Calculated properties

the reaction (Cp)* → CHCHCHCHCH* on Si-terminated C49-TiSi2(021) (axes a < c < b) was studied in harmonic transition-state theory on rev-vdW-DF2 (remark: this method missed its lab check on barriers), where its log10 of the forward rate constant in s⁻¹ (200 °C) equals 4.2, its log10 of the forward rate constant in s⁻¹ (300 °C) equals 5.6, its log10 of the forward rate constant in s⁻¹ (400 °C) equals 6.6 and its log10 of the backward rate constant in s⁻¹ (300 °C) equals 4.4.